Computed values

Compound & Symmetry & System & Theory & Remark & Result & lab value \\
\hline
FeNi$_{7}$ (110) surface & Fm-3m, no. 225 & outermost layer half a layer of Ni, subsurface FeNi$_{3}$ & r2SCAN & - & sphere-integrated magnetic moment of the topmost nickel atoms 0.88 Bohr magnetons; sphere-integrated magnetic moment of the topmost iron atoms 3.27 Bohr magnetons & - \\
Al$_{4}$TiO$_{8}$ & C2/m, no. 12 & aluminum antisite on the titanium site (Al$_\text{Ti}$) & r2SCAN with HSE06 band edges & further charges may be stable & unpaired-spin count for q = 0 1; unpaired-spin count for q = -1 0.00 & - \\
trinickel silicide (Ni$_{3}$Si) & Pm-3m, no. 221 & (110)-oriented surface, outermost layer half a layer of Ni, subsurface NiSi & r2SCAN & - & electron work function 4.3 eV & - \\
Bi$_{2}$Fe$_{4}$O$_{9}$ & Pbam, no. 55 & - & r2SCAN+U & - & computed band-gap energy 2.6 eV & optical gap = 2.13 eV (mullite-type, powder, direct transition, calcined above 873 K, diffuse reflectance) \\
Mg$_{2}$SnSiP$_{4}$ & I-4, no. 82 & phosphorus vacancy defect (Vac$_\text{P}$) & r2SCAN with HSE06 band edges & - & PL FWHM (300 K, hole capture, initial charge 0) 0.32 eV & - \\
BaIr$_{2}$Si$_{9}$ (111) surface & C2/c, no. 15 & outermost layer BaSi, subsurface 4 Si & r2SCAN & - & electron work function 3.5 eV & - \\
Ca$_{4}$GeP$_{4}$ & P4$_{2}$/nmc, no. 137 & calcium antisite on the germanium site (Ca$_\text{Ge}$) & r2SCAN with HSE06 band edges & further charges may be stable & trap level E$_{t}$ − E$_{v}$ (2+/0) 0.30 eV; trap depth E$_{c}$ − E$_{t}$ (2+/0) 0.50 eV; trap level E$_{t}$ − E$_{v}$ (0/2-) 0.42 eV; trap depth E$_{c}$ − E$_{t}$ (0/2-) 0.38 eV & - \\
AgMg$_{2}$GaS$_{4}$ & I-42m, no. 121 & gallium vacancy defect (Vac$_\text{Ga}$), under the most favorable growth conditions for the defect & r2SCAN with HSE06 band edges & further charges may be stable & formation energy at the VBM for charge state -3 9.17 eV & - \\
monoclinic HfO2 & P21/c & Lu on Hf's site next to Nb on Hf's site & PBE0 & - & association energy (Lu$_\text{Hf}^{0}$ + Nb$_\text{Hf}^{1+}$ -> (Lu$_\text{Hf}$-Nb$_\text{Hf}$)$^{1+}$, positive = bound) 0.12 eV; association energy (Lu$_\text{Hf}^{1-}$ + Nb$_\text{Hf}^{1+}$ -> (Lu$_\text{Hf}$-Nb$_\text{Hf}$)$^{0}$, positive = bound) 0.33 eV; association energy (Lu$_\text{Hf}^{1-}$ + Nb$_\text{Hf}^{0}$ -> (Lu$_\text{Hf}$-Nb$_\text{Hf}$)$^{1-}$, positive = bound) 0.06 eV; association energy (Lu$_\text{Hf}^{1-}$ + Nb$_\text{Hf}^{1-}$ -> (Lu$_\text{Hf}$-Nb$_\text{Hf}$)$^{2-}$, positive = bound) -0.18 eV & - \\
CuGa3As2Te2 & P-4m2 & F on Te's site & r2SCAN+rVV10 with HSE06 band edges & further charges may be stable & trap level E$_{t}$ − E$_{v}$ (1+/1-) 0.59 eV; trap depth E$_{c}$ − E$_{t}$ (1+/1-) 0.34 eV & - \\
CaCuP & P6$_{3}$/mmc, no. 194 & magnesium substituting for copper (Mg$_\text{Cu}$) & r2SCAN with HSE06 band edges & - & trap level E$_{t}$ − E$_{v}$ (1+/0) 0.38 eV; trap depth E$_{c}$ − E$_{t}$ (1+/0) 0.03 eV & - \\
CsMgH$_{3}$ & R-3m, no. 166 & holmium substituting for magnesium (Ho$_\text{Mg}$), 6c position, (x, y, z) = (0, 0, 0.38), μ$_{i}$ fixed by equilibrium with the crystal's decomposition products & r2SCAN with HSE06 band edges & further charges may be stable & formation energy at the VBM for charge state +1 -1.07 eV & - \\
rock salt barium selenide & Fm-3m, no. 225 & arsenic substituting for selenium (As$_\text{Se}$) & HSE06 & - & trap level E$_{t}$ − E$_{v}$ (3+/1+) 0.47 eV; trap depth E$_{c}$ − E$_{t}$ (3+/1+) 2.34 eV; trap level E$_{t}$ − E$_{v}$ (1+/0) 0.55 eV; trap depth E$_{c}$ − E$_{t}$ (1+/0) 2.25 eV; trap level E$_{t}$ − E$_{v}$ (0/1-) 1.40 eV; trap depth E$_{c}$ − E$_{t}$ (0/1-) 1.41 eV & - \\
cementite-type Cr$_{3}$C (100) surface & - & outermost layer Cr, subsurface C & r2SCAN & - & half the trace of the surface stress tensor (tensile positive) 2.4 N/m & - \\
hexagonal perovskite Ba$_{5}$Ta$_{4}$O$_{15}$ (01-11) surface & - & outermost layer Ba, subsurface O, from the bulk band edges & r2SCAN & - & IP 4.9 eV & - \\
bismuth scandate (BiScO$_{3}$) & R3c, no. 161 & (11-20)-oriented surface, outermost layer O, subsurface O and O & r2SCAN & - & E$_{surf}$ 1.2 J m⁻² & - \\
CaZn$_{2}$ (101) surface & Imma, no. 74 & outermost layer Ca, subsurface 2 Zn & r2SCAN & - & Δz of surface Ca (positive away from the slab center) -0.21 Å & - \\
HgTe$_{0.262}$S$_{0.738}$ & P3$_{2}$21, no. 154 & randomly mixed alloy & HSE06 & - & computed band-gap energy 1.7 eV & - \\
θ-Al2O3 & C2/m & interstitial H, in the growth that favours it most & r2SCAN with HSE06 band edges & - & formation energy at the VBM for charge state +1 -1.74 eV; formation energy at the VBM for charge state 0 3.53 eV; formation energy at the VBM for charge state -1 6.95 eV & - \\
ZnCN2 & I-42d & (310) surface, ending in Zn over N, from the bulk band edges & r2SCAN & - & electron affinity (EA) 2.4 eV & - \\
CZTSe (Cu$_{2}$ZnSnSe$_{4}$) & I-42m, no. 121 & aluminum substituting for zinc (Al$_\text{Zn}$) & HSE06 & - & trap level E$_{t}$ − E$_{v}$ (1+/0) 0.60 eV; trap depth E$_{c}$ − E$_{t}$ (1+/0) 0.01 eV & - \\
YFe$_{2}$Ge$_{2}$ (101) surface & I4/mmm, no. 139 & outermost layer Fe, subsurface Ge & r2SCAN & - & electron work function 4.5 eV & - \\
Ba2PtHfO6 & Fm-3m & (100) surface, ending in Ba2O2 over PtHfO4, from the bulk band edges & HSE06 & - & IP 3.8 eV & - \\
Ag2BeSnSe4 & I-42m & Al on Sn's site, in the growth that favours it most & r2SCAN+rVV10 with HSE06 band edges & further charges may be stable & formation energy at the VBM for charge state -1 0.61 eV & - \\